Simulation summary

## BN (F-43m), C on B's site next to interstitial H, charge 0, C3v symmetry, atom: the defect's H, with 1 C and 1 N as neighbours
DFT-r2SCAN results
∠C–H–N: 179 degrees